With B3LYP-D4/C-PCM, we obtain for the wet-etch step in which H3PO4 in water breaks the In-N bond of the InN cluster model In(OH)2(H2O)-NHIn(OH)2(H2O) (microsolvated by 3 extra waters, 1 mol/L etchant, metal binds the entering ligand first) (remark: this method missed its lab check; the metal has fewer neighbors than in many solids, so may react far more easily than its film; the metal may hold too few waters; ωB97M-V's barriers on metals are below measured ones; forms with a further bridge, which can be much lower, were left out) a ΔG at 25 °C from the lower to the upper of the two points defining the ωB97M-V barrier of 74.8 kJ mol⁻¹.
Calculations on the aqueous cleavage of the Y-O bond of Y(OH)F(H2O)-OY(OH)2(H2O) (a cluster model of Y2O3) by H3PO4 (3 further explicit waters, etchant at 1 mol/L, a path on which the metal first binds the new group) with B3LYP-D4/C-PCM (remark: this method missed its lab check; the vibrations don't confirm a saddle; the metal has fewer neighbors than in many solids, so may react far more easily than its film; the metal may hold too few waters; ωB97M-V's barriers on metals are below measured ones; forms with a further bridge, which can be much lower, were left out) yield a ΔG at 25 °C from the lower to the upper of the two points defining the ωB97M-V barrier of 37.7 kJ mol⁻¹.
Calculations on the aqueous cleavage of the Si-Ge bond of SiH3-GeH3 (a cluster model of SiGe) by acid hydrolysis with H3O⁺ (3 further explicit waters, etchant at 1 mol/L, direct path with no adduct) with B3LYP-D4/C-PCM (remark: this method missed its lab check; probably too high, as the hydronium must stay beside the bond; ωB97M-V's barriers for Ge and SiGe are far above those from measured etch rates) yield a ΔG at 25 °C from the lower to the upper of the two points defining the ωB97M-V barrier of 170.7 kJ mol⁻¹.
With B3LYP-D4/C-PCM, we obtain for the aqueous cleavage of the Si-O bond of SiF-O at a bridgehead of the cage Si(OSiH2O)3SiH (a cluster model of SiO2) by H3PO4 (3 additional explicit water molecules, 1 M etchant, associative mechanism) (remark: this method missed its lab check) a ΔG at 25 °C from the lower to the upper of the two points defining the ωB97M-V barrier of 52.2 kJ mol⁻¹.